Computed values

## Ga7AlAs8 [F-43m, No. 216], titanium substitutional on gallium, site 24g of an ordered alloy, 4 As neighbours, ⟨d⟩ = 2.46 Å
r²SCAN with HSE06 band edges results
remark: this method missed its lab check
maximum stable charge state, q_max: 1 e
lowest thermodynamically stable charge state: -1 e

## zinc-blende ZnS [F-43m], Te on S's site
DD-RSH-CAM results
maximum stable charge state, q_max: 1 e
lowest thermodynamically stable charge state: 0.00 e